{"compound": "amorphous HfO2 with 6.7 OH per nm²", "system": "Zr atom (in C6H18N3Zr; bonded to 3 N, and to 3 O of the surface) of the adsorbed product of the step O-H* + Zr(NMe2)4 → O-Zr(NMe2)3* + HNMe2, coverage 0.84 per nm²", "method": "r²SCAN on r²SCAN+rVV10 geometries", "remark": "one small patch, and a learned potential made the glass; the product may have lower forms", "ground-state q_Bader(Zr) [e]": 2.46, "final-state partial charge on Zr from Bader analysis, including the charge of the core hole [e]": 2.40, "ΔN_Bader of the adsorbate (core-hole state minus ground state, overestimates charge transfer)": 0.27}
{"compound": "clean Ta(110) surface", "system": "C atom (in C4O4W; bonded to O and W, and to 3 Ta of the surface; C-O 1.43 Å, C-W 2.15 Å, C-surface Ta 2.21 to 2.45 Å) of the adsorbed product of the step W(CO)5* → W(CO)4* + CO* (earlier: W(CO)6 dissociates at its bond to CO), coverage 0.81 × 10¹⁴ cm⁻²", "method": "PBEsol ΔSCF on r²SCAN+rVV10 geometries", "remark": "its lab check passed, but had no case like this; the product may have lower forms", "C 1s binding energy (referenced to the Fermi level, calibrated to one measured line) [eV]": 284.38}
{"compound": "rutile TiO2", "system": "iridium atom occupying a titanium lattice site, charge +3, spin 1, about D2h symmetry, nucleus: Ti with 6 O at 1.84 to 2.10 Å, 3.08 Å from the atom with the most spin, mean of 2 alike", "method": "DD-PBE0 on HSE06 geometries", "remark": "the ground state is unsure", "net unpaired spin inside the atomic Voronoi polyhedron [electrons]": 0.005}
{"compound": "H2* on Si-terminated NiSi2(111) precovered with 13.0 Si*/nm²", "system": "supercell area of 1.15 nm²", "method": "r²SCAN+rVV10//rev-vdW-DF2", "remark": "the same calculation in rev-vdW-DF2 missed its lab check on clean surfaces", "binding energy to the surface (negative if bound) [eV]": -0.06, "ΔΔE_ads vs. clean surface (positive = weaker binding) [eV]": -0.02}
{"compound": "2H-WS2", "space_group": "P63/mmc", "system": "titanium atom occupying a tungsten lattice site, spin magnetic moments of 0 and 1 μB in charge states 0 and -1, respectively", "method": "r²SCAN", "remark": "such energies were too low in their lab check", "vertical emission energy for radiative electron capture at charge state 0 [eV]": 1.00, "Franck-Condon photoionization energy for electron release from charge -1 [eV]": 1.01, "vertical photoluminescence energy for hole capture at charge -1 [eV]": 0.08, "vertical photoionization energy for hole emission from charge state 0 [eV]": 0.09}
{"compound": "CHCNH2 adsorbed on Al/Cu-terminated θ-CuAl2(101)", "method": "detailed balance with unit sticking on RPBE//rev-vdW-DF2", "remark": "the same calculation in rev-vdW-DF2 missed its lab check on binding energies", "desorption rate constant at 200 °C, log10(k/s⁻¹)": -0.5, "desorption rate constant at 300 °C, log10(k/s⁻¹)": 2.7, "desorption rate constant at 400 °C, log10(k/s⁻¹)": 4.9}
{"compound": "gaseous SiMe3(O2CH)", "system": "name: (formato)trimethylsilane", "method": "binary-encounter-Bethe (BEB) theory on G0W0 levels//ωB97X-D3(BJ)", "remark": "not checked against measurements", "electron energy at the ionization cross section maximum [eV]": 78}
{"compound": "otherwise H-saturated diamond(001)-2×1 slab", "system": "reaction C2H2(g) → C2H2* (addition to dangling bonds; one C atom bonds to each site) at the two atoms of one dimer (bare C and bare C), 1.01 nm² supercell", "method": "HSE06-D3(BJ)//r²SCAN+rVV10", "remark": "not checked against measurements", "adsorption energy before reaction (negative if bound) [eV]": -0.26, "reaction energy relative to the separated reactants [eV]": -3.99}
{"compound": "bare tetragonal SrTiO3(001), TiO2-ended", "system": "ordered monolayer of the phosphonic acid C18H39O3P (R-PO(OH)2 → RPO3H* + H*, R = octadecyl, H* on a surface anion), molecular coverage 3.3 nm⁻², 1 per periodic cell", "method": "BEEF-vdW on rev-vdW-DF2 geometries", "remark": "this kind of calculation missed its lab check; such changes were mostly too negative", "coating-induced work function change Δφ from the vacuum level shift under flat-band conditions [eV]": -0.83}
{"compound": "zinc-blende InP", "space_group": "F-43m", "system": "ruthenium atom occupying an indium lattice site, lowest-energy configuration for each charge state", "method": "DD-r²SCAN", "relaxation volume ΔV_rel of the 0 charge state [Å³]": -17.0, "(dE_f/dε_∥)_min over orientations, (001) biaxial strain, tension positive, q = 0 [meV/%]": 34, "(dE_f/dε_∥)_max over orientations, (001) biaxial strain, tension positive, q = 0 [meV/%]": 86, "lowest slope of formation energy vs. tensile strain among defect orientations, uniaxial stress along [110], charge 0 [meV/%]": -14, "strain derivative of the defect formation energy for uniaxial stress along [110] (tensile strain positive), charge state 0, maximum over defect orientations [meV/%]": 47}
{"compound": "gaseous Mg(OH)(acac)", "system": "name: (acetylacetonato)(hydroxo)magnesium", "method": "G0W0@ωB97X-D3(BJ)//ωB97X-D3(BJ)", "binding energy of occupied level 1, counted from the highest, with levels of like energy grouped [eV]": 9.1}
{"compound": "amorphous 3:2:1 indium-gallium-zinc oxide", "system": "O atom (bonded to 3 In and 1 Zn at 2.08 to 2.24 Å), defect-free, melt-quenched sample 4", "method": "r²SCAN with semicore states", "remark": "such values missed their lab check; a learned potential made the glass", "NQCC C_Q for ¹⁷O [MHz]": 3.39}
{"compound": "Ga dangling bond with N_3 back-bonding and an added S, near the SiO2/GaN interface on the polar faces", "system": "Ga-face GaN(0001)/SiO2, interface no. 1, 0.7 Å on the GaN side", "method": "TASK", "remark": "one site in one model; shallow levels aren't counted; a lower structure may be missing; the passivant also bonds to other atoms", "stable charge state q at E_F = E_V (GaN) [e]": 1, "q (E_F at GaN CBM) [e]": -1}
{"compound": "a-GaZnO (Ga:Zn = 5:1)", "system": "Ga atom (neighbours O at 1.81, 1.83, 1.90 and 1.93 Å; nearest metal Ga at 2.74 Å; 2.48 Å from the defect) at interstitial H (charge +1; as a hydroxyl; nearest metals Ga at 2.5 Å, Ga at 2.5 Å, Ga at 2.8 Å, Zn at 3.1 Å and Zn at 3.3 Å)", "method": "LAK on r²SCAN geometries", "remark": "such values missed their lab check; a learned potential made the glass", "⁷¹Ga NMR quadrupolar coupling parameter C_Q [MHz]": -28.5, "asymmetry parameter of the nuclear quadrupole interaction": 0.62}
{"compound": "F on O's site in amorphous In-Zn oxide (In:Zn = 1:2)", "system": "Fermi level at the conduction band minimum, against ½F2 and ½O2", "method": "HSE06 (relaxed in HSE06)", "remark": "a learned potential made the glass; not checked against measurements; some sites trap no further electrons", "root-mean-square deviation of the formation energy from its site average, charge +1 [eV]": 0.33}
{"compound": "α-cristobalite SiO2 (101) with silanol number α_OH = 4.9 nm⁻² (single silanols)", "system": "O atom (in C6H15O6Si; bonded to C and Si; accepting an H bond from O; one of 3 alike) of the adsorbed product of the step O-Si(OEt)3* + O3 → O-Si(OEt)2(OCHMe-OOOH)* (earlier: Si(OEt)4 binds at O-H and loses OEt as EtOH), coverage 0.61 × 10¹⁴ cm⁻²", "method": "r²SCAN on r²SCAN+rVV10 geometries", "remark": "the product may have lower forms", "ground-state q_Bader(O) [e]": -1.39, "final-state partial charge on O from Bader analysis, including the charge of the core hole [e]": -0.79, "ΔN_Bader of the adsorbate (core-hole state minus ground state, overestimates charge transfer)": 0.10, "max–min spread in initial-state O 1s chemical shifts among like atoms [eV]": 0.23}